Calculated properties

## TiSi2C3 (space group P63mc)
SevenNet-0 (machine-learned potential) results
V/N: 11.3 Å³ per atom

## MnSO4 (space group Cmcm), spins alternating (001) planes
r²SCAN+rVV10 results
theoretical direct band gap: 3.741 eV